Simulation summary

Compound & Symmetry & experiment & Method & Result \\
\hline
cubic magnesium germanide & - & band gap = 0.54 eV (antifluorite, 298 K) & GW (G0W0@r2SCAN) & calculated band gap 0.76 eV \\
Ni3Pt4Al & I4/mmm & - & r2SCAN & resistivity times mean free path along worst axis 14.8 ×10⁻¹⁶ Ω m²; spin polarisation of current 33 % \\
PtTa$_{2}$C & R-3m, no. 166 & - & r2SCAN & wavelength (dip in reflectance) 410 nm; reflectance (dip in reflectance) 45 % \\
MnBaF$_{6}$ & R-3m, no. 166 & - & r2SCAN+U & site moments (Mn) 2.50 μB \\